HSE06-D3(BJ)//r2SCAN+rVV10 run on fluorinated anatase TiO2(101), with 5.2 terminal F and 5.2 bridging F per nm², etch step *TiF2 + HCl(g) → *TiF2-Cl + H (on 1 F) (HCl splitting its H-Cl bond), lateral cell size: 1.16 nm² finished: calculated electronic gap of the starting thin slab model, counting surface states = 4.07 eV, pre-reaction highest occupied energy level of the slab with respect to vacuum = -10.55 eV, slab conduction band minimum (CBM) including surface states, relative to vacuum, before reaction = -6.48 eV, calculated E_g of the thin slab at the TS, surface states included = 3.66 eV
HSE06-D3(BJ)//r2SCAN+rVV10 run on NH2/H-terminated Si(100)-(2×1) (one of each per dimer, all NH2 on the same side of the dimer row), reaction NH2* + aniline → NHPh* + NH3 (surface group's replacement), computational cell spanning 1.18 nm^2 (remark: its k-points omit Γ, so the gap may be too wide) finished: calculated E_gap (thin slab, incl. surface states, before reaction) = 1.96 eV, vacuum-aligned highest occupied eigenvalue of the initial slab = -4.82 eV, lowest unoccupied orbital energy of the unreacted slab on the vacuum scale = -2.85 eV, calculated thin-slab E_g at the TS including surface states = 1.83 eV, calculated thin-slab band gap including surface states after the reaction and removal of any gaseous product = 1.99 eV, slab HOMO energy vs. vacuum after reaction (any gas-phase product removed) = -4.89 eV
HSE06-D3(BJ)//r2SCAN+rVV10 run on OH-covered a-SiO2 with 4.1 OH sites per nm², reaction O-H* + AlMe3 → O-AlMe2* + CH4 (first ligand exchange), computational cell spanning 1.45 nm^2 (remark: one patch of a glass that a learned potential made) finished: calculated E_gap (thin slab, incl. surface states, before reaction) = 7.32 eV, vacuum-aligned highest occupied eigenvalue of the initial slab = -9.09 eV, lowest unoccupied orbital energy of the unreacted slab on the vacuum scale = -1.78 eV, calculated thin-slab E_g at the TS including surface states = 5.43 eV, calculated thin-slab band gap including surface states after the reaction and removal of any gaseous product = 5.31 eV, slab HOMO energy vs. vacuum after reaction (any gas-phase product removed) = -7.03 eV
HSE06-D3(BJ)//r2SCAN+rVV10 run on unterminated a-InGaZnO4 slab, etch step *GaBr + *O + HBr(g) → *GaBr-Br + *O-H (HBr splitting its H-Br bond; once the site has reacted with 1 HBr), at a site with one Ga that starts bonded to O at 1.83, O at 1.86, O at 1.87 and Br at 2.28 Å, 1.16 nm² cell (remark: one patch of a glass that a learned potential made) finished: calculated electronic gap of the starting thin slab model, counting surface states = 2.85 eV, pre-reaction highest occupied energy level of the slab with respect to vacuum = -8.16 eV, slab conduction band minimum (CBM) including surface states, relative to vacuum, before reaction = -5.31 eV
r2SCAN+rVV10 run on Br/Ge(100)-(2×1) with Br-Ge-Ge-Br dimers, etch step (*Ge)2(*GeBr)GeBr + HBr(g) → (*Ge)(*GeBr)GeBr2 + *GeH (HBr breaking the Ge-Ge back bond), lateral cell size: 1.28 nm² (remark: its k-points omit Γ, so the gap may be too wide) finished: calculated electronic gap of the starting thin slab model, counting surface states = 1.26 eV, calculated E_g of the thin slab at the TS, surface states included = 1.13 eV, calculated HOMO–LUMO gap of the thin slab with the reaction products adsorbed, including surface states = 1.23 eV
r2SCAN+rVV10 run on 4H-SiC(0001) with hydrogen surface termination, neutral N atom on Si's site, computational cell spanning 0.98 nm^2 (remark: includes a rearrangement of the surface; its k-points omit Γ, so the gap may be too wide; the dopant has lost some of that site's bonds) finished: calculated gap of the thin slab with its surface states (with N in the top atomic layer) = 1.31 eV, calculated gap of the thin slab with its surface states (with N in the third atomic layer) = 1.04 eV
HSE06-D3(BJ)//r2SCAN+rVV10 run on bare GaN(10-10), etch step CHF3(g) → CF2 (near the surface, with no covalent bond to it) + F (on 1 Ga) + H (on 1 N) (CHF3 breaking its C-F bond), 0.99 nm² cell finished: calculated electronic gap of the starting thin slab model, counting surface states = 2.82 eV, pre-reaction highest occupied energy level of the slab with respect to vacuum = -6.32 eV, slab conduction band minimum (CBM) including surface states, relative to vacuum, before reaction = -3.50 eV, calculated E_g of the thin slab at the TS, surface states included = 2.74 eV, calculated HOMO–LUMO gap of the thin slab with the reaction products adsorbed, including surface states = 2.64 eV
HSE06-D3(BJ)//r2SCAN+rVV10 run on β-Si3N4(0001) slab capped with 6.0 NH2/nm² and 6.0 NH/nm², etch step (*N)2(*NH)GeF + HCl(g) → (*N)2GeClF···*NH2 (HCl adding across the Ge-N back bond (to *NH); Ge in place of the reacting Si atom), lateral cell size: 1.50 nm² finished: calculated electronic gap of the starting thin slab model, counting surface states = 4.38 eV, pre-reaction highest occupied energy level of the slab with respect to vacuum = -5.09 eV, slab conduction band minimum (CBM) including surface states, relative to vacuum, before reaction = -0.70 eV, calculated HOMO–LUMO gap of the thin slab with the reaction products adsorbed, including surface states = 4.51 eV
HSE06-D3(BJ)//r2SCAN+rVV10 run on clean Si(001)-2×1, with its top layer of As, reaction GaCH3(g) → GaCH3* (adsorption of a growth species), computational cell spanning 2.36 nm^2 (remark: a bond of the slab itself opens; its k-points omit Γ, so the gap may be too wide) finished: calculated gap of the thin slab with its surface states (before adsorption) = 2.22 eV, highest occupied level of the slab (before adsorption, relative to vacuum) = -6.08 eV, lowest unoccupied level of the slab (before adsorption, relative to vacuum) = -3.86 eV, calculated gap of the thin slab with its surface states (with the molecule adsorbed) = 2.20 eV, highest occupied level of the slab (with the molecule adsorbed, relative to vacuum) = -5.91 eV, lowest unoccupied level of the slab (with the molecule adsorbed, relative to vacuum) = -3.71 eV
HSE06-D3(BJ)//r2SCAN+rVV10 run on otherwise H-covered 4H-SiC(0001), reaction Br* + H* → HBr(g) (recombinative desorption) at two neighbouring top atoms (Si-Br and Si-H), 0.98 nm² cell (remark: its k-points omit Γ, so the gap may be too wide) finished: calculated E_gap (thin slab, incl. surface states, before reaction) = 3.75 eV, vacuum-aligned highest occupied eigenvalue of the initial slab = -6.68 eV, lowest unoccupied orbital energy of the unreacted slab on the vacuum scale = -2.93 eV, calculated thin-slab band gap including surface states after the reaction and removal of any gaseous product = 2.11 eV, slab HOMO energy vs. vacuum after reaction (any gas-phase product removed) = -5.53 eV, post-reaction slab LUMO (vs. vacuum, any volatile product removed) = -3.42 eV
HSE06-D3(BJ)//r2SCAN+rVV10 run on bixbyite-structured In2O3 (111) surface without adsorbates, etch step CHF3(g) → CHF2 (on 1 O) + F (on 2 In) (CHF3 breaking its C-F bond), lateral cell size: 1.78 nm² finished: calculated electronic gap of the starting thin slab model, counting surface states = 2.35 eV, pre-reaction highest occupied energy level of the slab with respect to vacuum = -7.22 eV, slab conduction band minimum (CBM) including surface states, relative to vacuum, before reaction = -4.87 eV, calculated E_g of the thin slab at the TS, surface states included = 2.37 eV, calculated HOMO–LUMO gap of the thin slab with the reaction products adsorbed, including surface states = 2.38 eV
HSE06-D3(BJ)//r2SCAN+rVV10 run on amorphous Al2O3 with an areal fluorine density of 7.2 atoms/nm², etch step *AlF2 + *O + HF(g) + H2O(g) → *AlF2-F + *O-H + H2O(g) (HF splitting its H-F bond over AlF2 and O, with H2O as the proton's relay), Al site, starting bond distances to F/F/O/O = 1.65/1.72/1.79/1.82 Å, 1.11 nm² cell (remark: one patch of a glass that a learned potential made; one site of one small amorphous model; the surface is metastable, as it has a lower form) finished: calculated electronic gap of the starting thin slab model, counting surface states = 5.53 eV, pre-reaction highest occupied energy level of the slab with respect to vacuum = -9.30 eV, slab conduction band minimum (CBM) including surface states, relative to vacuum, before reaction = -3.77 eV